[r²SCAN] Ga7Sr2Li (C222, orthorhombic): theoretical density = 5.37 g/cm^3, decomposition energy (negative if stable) = -1 meV per atom, cohesive energy per atom = 3.00 eV/atom, density of states at the Fermi level = 0.32 per eV per atom
[r²SCAN+rVV10] ordered Mg0.5Zn0.5O (P3m1, trigonal): theoretical density = 4.31 g/cm^3, decomposition energy (negative if stable) = 65 meV per atom, cohesive energy per atom = 4.58 eV/atom